DFT results

Compound & Symmetry & Case & Functional & Isotropic ¹H HFCC a_iso [MHz] & Axial component b of the ¹H hyperfine tensor (with A∥ = a + 2b) [MHz] & Local spin population from Voronoi analysis [electrons] & Integrated s spin density inside the atomic PAW sphere [electrons] & PAW-sphere p spin population of the atom [electrons] \\
\hline
alpha-Al₂O₃ & R3̄c & hafnium–hydrogen complex (Hf(Al)–Hᵢ), charge -1, spin 1/2, about C1 symmetry, nucleus: H with 1 Al at 1.69 Å and 1 Hf at 1.76 Å, part of the defect, 1.76 Å from the atom with the most spin & HSE06 hybrid DFT & -21.2 & 6.92 & 0.068 & -0.005 & 0.002 \\